According to r2SCAN+rVV10, a (111)-oriented surface of orthorhombic Cu3TaTe4 (copper tantalum telluride) in No. 42 (remark: may be polar) has a surface formation energy of 0.58 J/m2.
According to HSE06, triclinic Tl3BiO3 in No. 2 has a calculated smallest valence-to-conduction band separation at the same k-point of 1.89 eV.
According to r2SCAN+rVV10, rhombohedral LaYSe2F2 in No. 166 has a bulk modulus B0 of 67 GPa.
At the r²SCAN level, a (10-1)-oriented surface of monoclinic Ca2NiTeO6 in No. 14 shows a surface formation energy of 1.25 J/m2.
According to r2SCAN+rVV10, orthorhombic CsZn5GaS7 in No. 31 has a formation enthalpy of -0.99 eV per atom.
According to HSE06, tetragonal Cu2HgSiO4 in No. 121 has a calculated bandgap of 0.00 eV.
According to r²SCAN, orthorhombic HfAs2 (hafnium diarsenide) in No. 62 has a shear elastic modulus of 80 GPa and a Young's modulus (Y) of 197 GPa.
According to PBEsol, tetragonal Li2Ni2B in No. 127 has a D_calc of 4.35 g/cc, a decomposition energy (negative if stable) of 43 meV/atom and a D(EF) of 0.22 per eV per atom.
At the r²SCAN level, Heusler Ru2MnSi in Fm-3m shows a maximum local moment m_max of 3.29 Bohr magnetons, a spontaneous magnetization of 0.00 T, an unsigned degree of spin polarisation at EF of 0.00 % and an energy of the lowest non-ferromagnetic order relative to the ferromagnetic state of -79 meV per magnetic atom.
According to r²SCAN, La8LuSc7SbAsSe12S8Br2 in P1 has a calculated bandgap of 1.36 eV.
According to r2SCAN+rVV10, cubic Ca3BiI3 in No. 221 has a total magnetic moment per atom of 0.00 Bohr magnetons per atom.
At the r²SCAN level, a (113)-oriented surface of tetragonal PaPt5Al in No. 123 shows a workfunction of 4.69 eV.